Computed values

We ran ωB97M-V//ωB97X-D3(BJ) on gaseous GeH2(OH2) (name: aquadihydridogermanium) and found that its change in the cation's energy on relaxing from the neutral's geometry is -0.77 eV. We ran B2GP-PLYP-D3(BJ)//ωB97X-D3(BJ) on the gas-phase dissociative electron attachment e⁻ + Al(NEtMe2) → Al⁻ + NEtMe2 (remark: not checked against measurements) and found that its thermochemical threshold energy at 0 K is 0.36 eV. When an ordered monolayer of the phosphonic acid C10H6F17O3P (R-PO(OH)2 → RPO3H* + ½ H2, R = 1H,1H,2H,2H-perfluorodecyl) on pristine Ag(111) (1-molecule cell, 2.32 molecules/nm²) is calculated with optB88-vdW on rev-vdW-DF2 geometries (remark: not checked against measurements), the reaction energy per molecule (from the uncoated surface and the gas, negative if favourable) is -2.23 eV. We ran rev-vdW-DF2 on the reaction SiO* → O* + Si* on Si-terminated PtSi(011) (axes b < a < c) (remark: this method missed its lab check) and found that its activation barrier from the adsorbed reactant is 1.14 eV and its energy of the transition state relative to the gas-phase reactant is -1.47 eV. We ran optB88-vdW//rev-vdW-DF2 on CHC(C)OH_ads on copper (111) (remark: the same calculation in rev-vdW-DF2 missed its lab check) and found that its formation energy (against CH4(g), H2O(g) and H2(g)) is 6.06 eV. We ran HSE06 on r²SCAN geometries on an H atom (neighbours In at 1.84 Å (which has 5 O), Zn at 2.21 Å (4 O); nearest O at 2.63 and 2.67 Å) at interstitial H (charge -1; as H on metal; nearest metals In at 1.8 Å, Zn at 2.2 Å, Zn at 2.5 Å, Zn at 3.2 Å and In at 3.3 Å) in In-Ga-Zn oxide (amorphous, 5:1:6 metal atomic ratio) (remark: such values missed their lab check, which had only other elements; a learned potential made the glass; usually not the lowest form at this charge) and found that its quadrupole coupling C_Q of ²H is 0.047 MHz and its field-gradient asymmetry η is 0.17. When CFC(O)O* dissociation to CC(O)O* + F* at the (111) surface of iridium is calculated with harmonic transition-state theory on optB88-vdW//rev-vdW-DF2 (remark: the same calculation in rev-vdW-DF2 missed its lab check on barriers), the log10 of the forward rate constant in s⁻¹ (200 °C) is 7.5, the log10 of the forward rate constant in s⁻¹ (300 °C) is 8.5, the log10 of the forward rate constant in s⁻¹ (400 °C) is 9.2 and the log10 of the backward rate constant in s⁻¹ (300 °C, per site at unit coverages) is 7.5. We ran r²SCAN+rVV10//rev-vdW-DF2 on SiCl4_ads on cobalt (0001) (remark: the same calculation in rev-vdW-DF2 missed its lab check on binding energies) and found that its harmonic free energy of adsorption at 10 Pa (200 °C) is 0.63 eV, its harmonic free energy of adsorption at 10 Pa (300 °C) is 0.85 eV and its harmonic free energy of adsorption at 10 Pa (400 °C) is 1.08 eV.